First-principles data

| Formula | System | Theory | Remark | Standard Gibbs energy change at 25 °C [kJ/mol] |
|---|---|---|---|---|
| the aqueous conversion of [Sc(C2O4)(H2O)5]⁺ (capped trigonal prismatic, singlet, ligand bound by 2 carboxyl O) to [Sc(C2O4)(H2O)4]⁺ (octahedral, singlet, ligand bound by 2 carboxyl O) | balanced by liquid water; ligand, in any protonation state: oxalate | PBE0-D3(BJ)/SMD//B3LYP-D4 with no outer waters | not checked against measurements | -0.4 |